{"formula": "Sr2AgN", "sg": "Cmcm", "xc": "HSE06", "calculated E_gap [eV]": 0.00}
{"formula": "KGdAuSe3", "sg": "Cmcm", "xc": "HSE06", "calculated E_gap [eV]": 0.00}
{"formula": "Ba2Ni(OH)6", "sg": "P21/c", "xc": "HSE06", "calculated E_gap [eV]": 5.25}
{"formula": "EuNp(PO4)2", "sg": "P-1", "xc": "r²SCAN+U", "calculated E_gap [eV]": 0.00}
{"formula": "CuCoPdO4", "sg": "Imma", "xc": "HSE06", "calculated E_gap [eV]": 1.06}
{"formula": "SrCuInS3", "sg": "P21/m", "xc": "HSE06", "calculated E_gap [eV]": 1.67}
{"formula": "MgCrRh4Ga2", "sg": "P4/mmm", "xc": "r²SCAN", "calculated E_gap [eV]": 0.00}
{"formula": "Na3Ta3WN8", "sg": "R-3m", "xc": "HSE06", "calculated E_gap [eV]": 1.91}